Calculated properties

formula  system  functional  remark  log10(k_Eyring/s⁻¹) per bond at 80 °C with 1 mol/L etchant
oxidation of the silicon model compound Si(SiH3)3–H at the Si–H bond with AcOOH in water  oxidation by a one-step mechanism, 1 mol dm⁻³ etchant, 3 explicit water molecules added  PBE0-D3(BJ)/SMD//B3LYP-D4  this method missed its lab check; the change with temperature is unreliable; B3LYP-D4 and ωB97M-V disagree, so the saddle may be misplaced  -5.3